[MACE-MPA-0 (machine-learned potential)] Mg₂Y₂AgAu₃ (I4mm): shear modulus (Hill average) = 27.92 GPa, Young's modulus (Hill average) = 72.66 GPa, highest zone-centre vibration of the computed cell = 206.1 cm⁻¹, energy of mixing from MgYAu2 and MgYAg2 in the P4/mmm structure = -7.348 meV/atom, Poisson's ratio (Hill average) = 0.301, longitudinal speed of sound in a polycrystal = 3.276 km/s
[PET-OMat-S (machine-learned potential)] Al₂TeSe₄ (I4/m): shear modulus (Hill average) = 20.16 GPa, Young's modulus (Hill average) = 43.54 GPa, elastic constant C11 = 40.53 GPa, elastic constant C12 = -10.58 GPa, elastic constant C13 = 11.78 GPa, elastic constant C33 = 70.53 GPa
[PET-OMAD-S (machine-learned potential)] InAl₂BAs₄ (R3m): shear modulus (Hill average) = 33.93 GPa, Young's modulus (Hill average) = 87.60 GPa, elastic constant C11 = 112.0 GPa, elastic constant C12 = 46.54 GPa, elastic constant C13 = 40.26 GPa, elastic constant C33 = 154.9 GPa
[DFT-r2SCAN] MgHgS₂ (Cm): shear modulus (Hill average) = 17.73 GPa, Young's modulus (Hill average) = 48.35 GPa, Poisson's ratio (Hill average) = 0.363, longitudinal speed of sound in a polycrystal = 4.084 km/s, transverse speed of sound in a polycrystal = 1.893 km/s, elastic Debye temperature = 219.3 K
[PET-MAD-S 1.6 (machine-learned potential)] Li₂SiGe₃As₆ (P1): shear modulus (Hill average) = 25.34 GPa, Young's modulus (Hill average) = 64.79 GPa, highest zone-centre vibration of the computed cell = 423.0 cm⁻¹, energy of mixing from LiGe2As3 and LiSi2As3 in the Imm2 structure = -1.470 meV/atom, Poisson's ratio (Hill average) = 0.278, longitudinal speed of sound in a polycrystal = 4.369 km/s
[PET-OMat-S (machine-learned potential)] RbK₃In₄Sb₄H₄ (R3m): shear modulus (Hill average) = 10.04 GPa, Young's modulus (Hill average) = 25.83 GPa, elastic constant C11 = 48.46 GPa, elastic constant C12 = 17.17 GPa, elastic constant C13 = 8.27 GPa, elastic constant C33 = 27.64 GPa
[PET-OMat-S (machine-learned potential)] IrFe₄Ru₄ (I4/mmm): shear modulus (Hill average) = 164.6 GPa, Young's modulus (Hill average) = 404.9 GPa, elastic constant C11 = 493.3 GPa, elastic constant C12 = 54.66 GPa, elastic constant C13 = 184.7 GPa, elastic constant C33 = 417.2 GPa
[EAM (force field)] Ta₂W₄Mo (Cm): shear modulus (Hill average) = 121.8 GPa, Young's modulus (Hill average) = 316.7 GPa, Poisson's ratio (Hill average) = 0.300, longitudinal speed of sound in a polycrystal = 4.966 km/s, transverse speed of sound in a polycrystal = 2.652 km/s, elastic Debye temperature = 347.5 K
[DFT-PBEsol] BaSrAl₄O₈ (Imm2): shear modulus (Hill average) = 49.24 GPa, Young's modulus (Hill average) = 124.5 GPa, Poisson's ratio (Hill average) = 0.265
[DFT-r2SCAN] MgHgTe₂ (Pmn2₁): shear modulus (Hill average) = 13.59 GPa, Young's modulus (Hill average) = 36.50 GPa, Poisson's ratio (Hill average) = 0.343, longitudinal speed of sound in a polycrystal = 3.141 km/s, transverse speed of sound in a polycrystal = 1.537 km/s, elastic Debye temperature = 157.7 K
[MACE-MPA-0 (machine-learned potential)] FeNi₅ (Cmmm): shear modulus (Hill average) = 96.88 GPa, Young's modulus (Hill average) = 251.1 GPa, Poisson's ratio (Hill average) = 0.296, longitudinal speed of sound in a polycrystal = 6.188 km/s, transverse speed of sound in a polycrystal = 3.332 km/s, elastic Debye temperature = 496.8 K
[PET-MAD-S 1.6 (machine-learned potential)] Sr₅N₂S₂ (C2/m): shear modulus (Hill average) = 28.72 GPa, Young's modulus (Hill average) = 72.98 GPa, Poisson's ratio (Hill average) = 0.271, longitudinal speed of sound in a polycrystal = 4.857 km/s, transverse speed of sound in a polycrystal = 2.723 km/s, elastic Debye temperature = 307.5 K
[DFT-PBEsol] TaMnCoAl (F-43m): shear modulus (Hill average) = 131.2 GPa, Young's modulus (Hill average) = 330.3 GPa, elastic constant C11 = 403.7 GPa, elastic constant C12 = 140.8 GPa, elastic constant C44 = 131.0 GPa, Poisson's ratio (Hill average) = 0.259
[PET-MAD-S 1.6 (machine-learned potential)] NaBaAgSnSe4 (I-4): shear modulus (Hill average) = 13.87 GPa, Young's modulus (Hill average) = 36.40 GPa, elastic constant C11 = 59.35 GPa, elastic constant C12 = 28.04 GPa, elastic constant C13 = 21.79 GPa, elastic constant C33 = 38.85 GPa
[DFT-HSE06] Ba₂SrCaS₄ (Cmmm): shear modulus (Hill average) = 29.97 GPa, Young's modulus (Hill average) = 74.55 GPa, energy of mixing from Sr3CaS4 and Ba3CaS4 in the Cmmm structure = 35.19 meV/atom, Poisson's ratio (Hill average) = 0.244, longitudinal speed of sound in a polycrystal = 4.860 km/s, transverse speed of sound in a polycrystal = 2.829 km/s
[PET-OMat-S (machine-learned potential)] Ga₈Sb₇P (P3m1): shear modulus (Hill average) = 29.01 GPa, Young's modulus (Hill average) = 71.87 GPa, highest zone-centre vibration of the computed cell = 305.0 cm⁻¹, energy of mixing from GaP and GaSb in the P63mc structure = 19.62 meV/atom, Poisson's ratio (Hill average) = 0.239, Vickers hardness (empirical estimate) = 4.380 GPa
[MACE-MPA-0 (machine-learned potential)] CoPt₂Cu₄ (Immm): shear modulus (Hill average) = 57.90 GPa, Young's modulus (Hill average) = 155.8 GPa, Poisson's ratio (Hill average) = 0.346, longitudinal speed of sound in a polycrystal = 4.379 km/s, transverse speed of sound in a polycrystal = 2.127 km/s, elastic Debye temperature = 302.3 K
[DFT-PBEsol] Pb₅S₃Se₂ (C2/m): shear modulus (Hill average) = 31.56 GPa, Young's modulus (Hill average) = 79.97 GPa, Poisson's ratio (Hill average) = 0.267, longitudinal speed of sound in a polycrystal = 3.521 km/s, transverse speed of sound in a polycrystal = 1.986 km/s
[DFT-r2SCAN] manganese aluminum germanide (I4mm): shear modulus (Hill average) = 128.2 GPa, Young's modulus (Hill average) = 306.8 GPa, elastic constant C11 = 297.1 GPa, elastic constant C12 = 101.4 GPa, elastic constant C13 = 109.0 GPa, elastic constant C33 = 283.8 GPa
[PET-OMAD-S (machine-learned potential)] Y₂Cu₂Ga (Immm): shear modulus (Hill average) = 25.88 GPa, Young's modulus (Hill average) = 70.08 GPa, Poisson's ratio (Hill average) = 0.354, longitudinal speed of sound in a polycrystal = 4.172 km/s, transverse speed of sound in a polycrystal = 1.983 km/s, elastic Debye temperature = 249.3 K
[MACE-MPA-0 (machine-learned potential)] AuAlS₂ (C2/m): shear modulus (Hill average) = 30.99 GPa, Young's modulus (Hill average) = 82.56 GPa, elastic constant C11 = 105.7 GPa, elastic constant C12 = 44.28 GPa, elastic constant C13 = 54.18 GPa, elastic constant C33 = 295.7 GPa
[MACE-MPA-0 (machine-learned potential)] Nb₂WSiGe (Pmc2₁): shear modulus (Hill average) = 98.48 GPa, Young's modulus (Hill average) = 255.8 GPa, highest zone-centre vibration of the computed cell = 386.4 cm⁻¹, energy of mixing from Nb2WSi2 and Nb2WGe2 in the P4/mbm structure = 8.015 meV/atom, Poisson's ratio (Hill average) = 0.299, longitudinal speed of sound in a polycrystal = 5.849 km/s
[MACE-MPA-0 (machine-learned potential)] CuNi5Sb2 (I4/mmm): shear modulus (Hill average) = 57.97 GPa, Young's modulus (Hill average) = 153.9 GPa, highest zone-centre vibration of the computed cell = 223.5 cm⁻¹, energy of mixing from Ni3Sb and Cu3Sb in the Pm-3m structure = 6.970 meV/atom, Poisson's ratio (Hill average) = 0.328, longitudinal speed of sound in a polycrystal = 4.889 km/s
[rVV10] In5GaTeSe5 (Cm): shear modulus (Hill average) = 13.02 GPa, Young's modulus (Hill average) = 33.60 GPa, Poisson's ratio (Hill average) = 0.290
[PET-OMAD-S (machine-learned potential)] Y₂VIr₃ (R-3m): shear modulus (Hill average) = 72.25 GPa, Young's modulus (Hill average) = 190.6 GPa, elastic constant C11 = 305.3 GPa, elastic constant C12 = 97.91 GPa, elastic constant C13 = 116.4 GPa, elastic constant C33 = 304.4 GPa
[DFT-r2SCAN] CsRbCa₂Bi₂ (P4mm): shear modulus (Hill average) = 8.69 GPa, Young's modulus (Hill average) = 22.29 GPa, elastic constant C11 = 36.05 GPa, elastic constant C12 = 4.83 GPa, elastic constant C13 = 11.58 GPa, elastic constant C33 = 26.21 GPa
[PET-OMat-S (machine-learned potential)] Pd₇SnP₂Te₂ (I4/mmm): shear modulus (Hill average) = 35.27 GPa, Young's modulus (Hill average) = 95.46 GPa, elastic constant C11 = 150.2 GPa, elastic constant C12 = 107.4 GPa, elastic constant C13 = 74.38 GPa, elastic constant C33 = 165.1 GPa
[PET-OMat-S (machine-learned potential)] CsRb₃Ir₂Cl₂Br₁₀ (Pmm2): shear modulus (Hill average) = 4.50 GPa, Young's modulus (Hill average) = 11.71 GPa, highest zone-centre vibration of the computed cell = 290.9 cm⁻¹, energy of mixing from Cs2IrClBr5 and Rb2IrClBr5 in the I4mm structure = 0.956 meV/atom, Poisson's ratio (Hill average) = 0.300, longitudinal speed of sound in a polycrystal = 1.880 km/s
[PET-OMAD-S (machine-learned potential)] W₂MoGe₃Si₃ (I4mm): shear modulus (Hill average) = 148.2 GPa, Young's modulus (Hill average) = 354.2 GPa, Poisson's ratio (Hill average) = 0.196, longitudinal speed of sound in a polycrystal = 6.251 km/s, transverse speed of sound in a polycrystal = 3.846 km/s, elastic Debye temperature = 522.9 K
[SevenNet-0 (machine-learned potential)] ScZr₃Cu₄ (P4/mmm): shear modulus (Hill average) = 17.45 GPa, Young's modulus (Hill average) = 49.75 GPa, elastic constant C11 = 119.8 GPa, elastic constant C12 = 106.5 GPa, elastic constant C13 = 106.8 GPa, elastic constant C33 = 120.9 GPa
[SevenNet-0 (machine-learned potential)] Sr2CaCu3O6 (C2/m): shear modulus (Hill average) = 58.69 GPa, Young's modulus (Hill average) = 149.8 GPa, highest zone-centre vibration of the computed cell = 494.8 cm⁻¹, energy of mixing from SrCuO2 and CaCuO2 in the P4/mmm structure = 7.662 meV/atom, Poisson's ratio (Hill average) = 0.277, longitudinal speed of sound in a polycrystal = 5.984 km/s
[PET-OMat-S (machine-learned potential)] RhZnSb (F-43m): shear modulus (Hill average) = 14.40 GPa, Young's modulus (Hill average) = 41.38 GPa, elastic constant C11 = 120.8 GPa, elastic constant C12 = 104.4 GPa, elastic constant C44 = 20.97 GPa, Poisson's ratio (Hill average) = 0.437